DFT results

We ran r2SCAN+rVV10 on rhombohedral K2Sn2O3 (No. 166) and found that its formation energy from the elements is -1.6 eV/atom.
We ran r²SCAN on Na13Nb4O17 (No. 2) (remark: the magnetic order is undecided) and found that its magnetic moment per atom is 0.0 μB per atom.
When GdLuScH3O3 (No. 44) is calculated with HSE06, the formation energy from the elements is -2.3 eV/atom.
When CsLi2AlAs2 (No. 72) is calculated with r2SCAN+rVV10, the shear modulus μ is 23 GPa and the tensile modulus is 55 GPa.
We ran r²SCAN on a neutral magnesium-site vacancy (V_{Mg}) in Mg5Tl2In12Si5As4P20 (No. 121) and found that its change in total supercell magnetisation on introducing a vacancy is 1.36 μB.
When Pb8Fe2O11 (No. 126) is calculated with r²SCAN, the density is 7.66 g/cc, the energy above the lowest-energy combination of other phases is 54 meV atom⁻¹ and the cohesive energy of the solid is 4.30 eV/atom.
When the (001) surface of Ca3Al2Te2O12 (P1) is calculated with r²SCAN, the surface energy is 1.2 J/m2.
We ran HSE06+D3 on Bi2Sn2S5 (P-3m1) and found that its volume per atom is 24 Å³ per atom.
We ran r²SCAN on HfGe (P21/m) and found that its K0 is 136 GPa.
We ran HSE06 on TlMg5RhSn11O30 (No. 8) and found that its formation energy from the elements is -1.8 eV/atom.
When Zr36ReAl17C18 (No. 187) is calculated with r²SCAN, the volume per atom is 17 Å³ per atom.
We ran HSE06 on HgTe4 (No. 152) and found that its calculated band-gap energy is 1.2 eV.
When the SrPb2S3 (11-1) surface (No. 12) is calculated with r2SCAN+rVV10, the surface energy is 0.5 J/m2.
We ran r2SCAN+rVV10 on Tl3CrSe3 (No. 11) and found that its formation energy from the elements is -0.6 eV/atom.
When FeB4O7 (Fdd2) is calculated with r2SCAN+U, the density is 3.77 g/cc and the energy above the lowest-energy combination of other phases is 29 meV atom⁻¹.
We ran HSE06+D3 on TbH2Cl (R-3m) (remark: 4f levels left out) and found that its calculated direct band gap is 2.65 eV and its calculated SOC-corrected band gap is 2.43 eV.
We ran HSE06 on Tl2Ga4O9 (No. 158) and found that its calculated band-gap energy is 2.4 eV.
We ran r2SCAN+rVV10 on Al(NH3)PO4 (No. 143) and found that its magnetic moment per atom is 0.0 μB per atom.
We ran r2SCAN+U on a neutral cobalt-site vacancy (V_{Co}) in Cs2CoF6 (No. 225) (in the cobalt-rich limit) and found that its E_f is 10.8 eV.
We ran HSEsol on ordered Ba0.5Ca0.5H2 (No. 129) and found that its calculated band-gap energy is 2.4 eV.
When Pb2InTe2I (No. 63) is calculated with r²SCAN, the volume per atom is 36 Å³ per atom.
We ran HSE06 on Nb2WO8 (Pmmn) and found that its calculated direct band gap is 3.63 eV.
We ran r2SCAN+rVV10 on KSr2YPtZn3 (No. 187) and found that its calculated band-gap energy is 0.0 eV.
We ran r²SCAN on Ni5AlSe (No. 123) and found that its K0 is 169 GPa.